DFT results

- Y7Pd2Te2 (space group Imm2): r2SCAN+rVV10 (remark: the magnetic order is undecided) largest atomic moment 0.05 μB, magnetisation 0.02 T, size of the spin polarisation at Fermi level 11 %, lead of parallel spins over the best other order 2 meV per magnetic atom
- Ti5Ni2Zn4 (space group Pbam): DFT-r2SCAN (remark: the magnetic order is undecided) largest atomic moment 0.71 μB, magnetisation 0.13 T, size of the spin polarisation at Fermi level 8 %, lead of parallel spins over the best other order 0.0 meV per magnetic atom
- NiTaO4 (space group P2/c): DFT-r2SCAN (remark: the magnetic order is undecided) largest atomic moment 0.89 μB, magnetisation 0.19 T, lead of parallel spins over the best other order 0.0 meV per magnetic atom
- LiCa7Pt24O48 (space group Cmmm): DFT-r2SCAN largest atomic moment 0.08 μB, magnetisation 0.01 T, size of the spin polarisation at Fermi level 11 %